First-principles data

## LiSr₂Al(CN₂)₄ (C2/c, monoclinic), (11-1) surface plane, terminated by 2 Sr over N
DFT-r2SCAN results
filled surface-state level above Ev: 0.24 eV
energy separation of unfilled surface states below the conduction-band bottom: 0.10 eV
mean in-plane tensile surface stress: -0.9 N/m

## BaLaAuSeS₂ (Cmcm, orthorhombic), V_Au center, in the growth that favours it most
r²SCAN+rVV10 with HSE06 band edges results
remark: further charges may be stable
defect formation enthalpy with the Fermi energy at midgap: 0.01 eV

## BiScMoO₆ (P-31c, trigonal), (0001) surface plane, terminated by a half-occupied layer of Bi over 3 O
DFT-r2SCAN results
mean in-plane tensile surface stress: -1.4 N/m

## MgPd₄Cu₃ (P4/mmm, tetragonal), (001) surface plane, terminated by 2 Pd over 2 Cu
DFT-r2SCAN results
work function φ: 4.61 eV